Computed values

Sr2AgAu (Pmc21) by r²SCAN => cell volume per atom 30.3 Å³ per atom